DFT results

Task: estimate the PET-OMat-S (machine-learned potential) result for hexagonal SrAg2Al3 (P6/mmm, No. 191) (remark: without LO-TO splitting).
Answer: top optical phonon 310 cm⁻¹

Q: What does SevenNet-0 (machine-learned potential) give for tetragonal Ti2GeSiO8 (I-4, No. 82) (remark: without LO-TO splitting)?
A: The top optical phonon is 834 cm⁻¹.

Task: estimate the SevenNet-l3i5 (machine-learned potential) result for cubic Rb3CrSe4 (I-43m, No. 217) (remark: without LO-TO splitting).
Answer: top optical phonon 357 cm⁻¹

Task: estimate the GGA-PBEsol result for hexagonal Ir7Ge3Si (P-6m2, No. 187) (remark: doubtful: it relaxed to a cell whose proportions differ from the given one's by over 8%; without LO-TO splitting).
Answer: top optical phonon 353 cm⁻¹

Q: What does GGA-PBEsol give for tetragonal LaAu2Zn2 (I4/mmm, No. 139) (remark: without LO-TO splitting)?
A: The top optical phonon is 164 cm⁻¹.

Task: estimate the GGA-PBEsol result for orthorhombic Ca4TiSiO8 (Cmmm, No. 65) (remark: without LO-TO splitting).
Answer: top optical phonon 883 cm⁻¹

Task: estimate the GGA-PBEsol result for LaZnPS (R-3m) (remark: without LO-TO splitting).
Answer: top optical phonon 293 cm⁻¹

Task: estimate the r2SCAN+rVV10 result for ludlockite PbFe4As10O22 (remark: not the ground state; without LO-TO splitting).
Answer: top optical phonon 805 cm⁻¹